Calculated properties

| compound | symmetry | functional | abs(m_s) on Gd (SOC, no Nd-4f moments) [μ_B] |
|---|---|---|---|
| tetragonal NdGdOs2P2O2 | P4mm | r2SCAN | 6.83 |